In2Ga3As4Sb [R3m], (11-20) surface, 4.2 Å film / DFT (r2SCAN) / surface energy 0.46 J/m2
orthorhombic ordered GaP0.5Sb0.5 (100) surface [Pmn21], 4.1 Å slab / PBE+D3(BJ) (remark: doubtful: it includes the strain energy of another functional's geometry) / surface energy 0.58 J/m2